Calculated properties

## monoclinic ZrO2 in P21/c, Cl on O's site, charge 0, spin 1/2, on the O site with 3 Zr at a mean 2.09 Å, about C1 symmetry, nucleus: Zr with 7 O at 2.06 to 2.30 Å, 3.3 Å from the atom with the most spin
DD-PBE0 on HSE06 geometries results
remark: not checked against measurements
quadrupole coupling eQVzz/h of ⁹¹Zr: -20.7 MHz

## HfZrO<sub>4</sub> in Pc, V<sub>Zr</sub>-V<sub>O</sub> complex, polar orthorhombic phase, Hf and Zr in alternate (001) planes, charge -1, spin 1/2, on the O site with 1 Hf and 2 Zr at a mean 2.11 Å, about C1 symmetry, nucleus: Zr with 8 O at 2.04 to 2.73 Å, 2.73 Å from the atom with the most spin
r2SCAN on HSE06 geometries results
remark: this charge is never the stable one
quadrupole coupling eQVzz/h of ⁹¹Zr: -22.8 MHz
net spin on the atom (in its Voronoi cell): -0.008 electrons